{"compound": "LiCuO2", "space_group": "C2/m", "system": "at 10 GPa", "method": "DFT (PBEsol)", "longest distance from Li to its first shell of neighbours [Å]": 2.039, "change in volume [%]": -9.896}
{"compound": "lutetium scandium tantalum oxide (LuScTa2O8)", "space_group": "No. 8", "method": "DFT (PBE)", "hole mass (harmonic mean over directions) [m_e]": 8.711}
{"compound": "Si2GeC", "space_group": "Cm", "system": "at 8 GPa", "method": "PBE+D3", "volume [Å³ per atom]": 14.3}
{"compound": "ordered ScTe0.5Se0.5", "space_group": "No. 156", "method": "PBE+D3(BJ)", "volume [Å³ per atom]": 23.9}
{"compound": "hafnium tantalum oxide (HfTa3O8)", "space_group": "No. 47", "method": "DFT (PBEsol)", "density of states within about 0.4 eV of the Fermi level [states/eV per atom]": 0.389}
{"compound": "WRe", "space_group": "R-3m", "system": "at 16 GPa", "method": "PBE+SOC", "density of states within about 0.2 eV of the Fermi level [states/eV per atom]": 0.899}
{"compound": "TiSiO4", "space_group": "No. 216", "system": "lattice fixed to that of SnSiO4", "method": "B3LYP", "calculated smallest direct gap [eV]": 5.697}
{"compound": "intermetallic MnFe2", "space_group": "No. 164", "method": "DFT (PBEsol)", "density of states within about 0.2 eV of the Fermi level [states/eV per atom]": 1.559, "mean Fermi velocity [10⁵ m/s]": 3.061}